DFT results

Bi$_{4}$P$_{2}$Se$_{3}$ [P-3m1, trigonal] was studied in DFT-LDA (remark: without LO-TO splitting), where its maximum zone-center phonon frequency (no LO-TO splitting) equals 258 1/cm. Within PET-OMAD-S (machine-learned potential), HgCu$_{2}$GeTeSSe$_{2}$ [P1, triclinic] (remark: without LO-TO splitting) is found to have a maximum zone-center phonon frequency (no LO-TO splitting) of 316 1/cm. GaAlB3N5 [R3m] was studied in PET-MAD-S 1.6 (machine-learned potential) (remark: without LO-TO splitting), where its maximum zone-center phonon frequency (no LO-TO splitting) equals 1255 1/cm. Fr2CuAgO4 [Amm2] (+1% uniaxial strain along [100]) was studied in r2SCAN meta-GGA (remark: without LO-TO splitting), where its maximum zone-center phonon frequency (no LO-TO splitting) equals 629 1/cm.